Simulation summary

## Y6N5F (C2/m)
DFT-r2SCAN results
formation energy from the elements: -2.2 eV/atom

## MoNiCu5 (Cm)
DFT-PBEsol results
formation energy from the elements: 0.2 eV/atom

## In3Al2NSb4 (C2)
DFT-PBEsol results
formation energy from the elements: -0.1 eV/atom

## Mo3Re5 (P4/mmm)
DFT-r2SCAN results
formation energy from the elements: 0.1 eV/atom

## LaMnCoP2 (F222)
DFT-PBEsol results
formation energy from the elements: -1.1 eV/atom

## Ta6Pd7 (R-3m)
DFT-r2SCAN results
formation energy from the elements: -0.2 eV/atom

## PbZn3Se2Te2 (Pmm2)
optB88-vdW results
formation energy from the elements: -0.4 eV/atom

## Rb2Al2As2O (C2/m)
DFT-HSE06 results
formation energy from the elements: -1.2 eV/atom

## La2Cu2ZnCd (P-3m1)
r²SCAN+rVV10 results
formation energy from the elements: -0.2 eV/atom

## BaInP (P63/mmc)
DFT-PBEsol results
formation energy from the elements: -0.6 eV/atom

## Y2FePt3Si4 (P-4m2)
DFT-PBEsol results
formation energy from the elements: -1.1 eV/atom

## RaCd2P2 (P-3m1)
DFT-HSE06 results
remark: doubtful: it includes the strain energy of another functional's geometry
formation energy from the elements: -0.6 eV/atom